Computed values

Calculations on substitutional Al on a threefold-coordinated Si site with three C neighbors near the 4H-SiC/SiO2 interface (polar faces) (d = 0.8 Å into 4H-SiC, interface 1: SiO2/Si-face 4H-SiC(0001)) with HISS (remark: one site in one model; a hybrid's energy for a metal is a doubtful reference; not checked against measurements) yield a passivation reaction energy (negative if exothermic) exchanging atoms with fcc Al and Si (Fermi level at mid-gap of 4H-SiC) of -0.94 eV.